Crystal	Space group	Case	Method	Result
tetragonal Zn₈TeSe₂S₅	I4̄, tetragonal	start: r²SCAN	GW (G₀W₀@r2SCAN)	theoretical E_gap 3.05 eV
AlGaN₂(100) [wurtzite (11-20)] on a tetragonal ZrO₂(100) substrate	-	-	r2SCAN+rVV10 with HSE06 band edges	valence band step from the substrate to the film 1.90 eV; conduction band step from the substrate to the film 0.601 eV
α-W(110)/TiSi(110) junction, fit 2	-	-	r2SCAN+rVV10	work of separation W_sep 4.05 J/m²; minimum atom–atom distance between film and substrate 2.35 angstrom; contact potential 0.941 eV
tetragonal lithium strontium orthosilicate	I4̄2m, tetragonal	-	r²SCAN	formation energy -2.89 eV/atom